First-principles data

Crystal  Symmetry  Case  Theory  Remark  Result
sodium aluminum silicide NaAlSi  P4/nmm, tetragonal  Sn$_{\mathrm{Al}}$, 1 in every 8 substituted  r2SCAN  -  substitution energy 1.2 eV
In$_{2}$Ga$_{2}$As$_{3}$Sb  R3m, rhombohedral  Fe$_{\mathrm{Ga}}$ (site 2 of 2), 1 in every 8 substituted  r2SCAN  doubtful: it includes the strain energy of another functional's geometry  substitution energy 1.6 eV
barium silicide BaSi$_{2}$  P6/mmm, hexagonal  (11$\bar{2}$0) surface plane, 8.2 Å thick film  PBEsol  -  density of states within about 0.2 eV of the Fermi level 0.305 states/eV per atom
magnesium zinc oxide MgZn$_{3}$O$_{4}$  P3m1, trigonal  Al$_{\mathrm{Zn}}$ (site 5 of 6), 1 in every 18 substituted  PBEsol  -  lattice constant a 3.249 Å; lattice constant c 20.75 Å; mean distance from the doped site to its 4 nearest neighbours 1.806 Å; change in volume per atom -0.041 %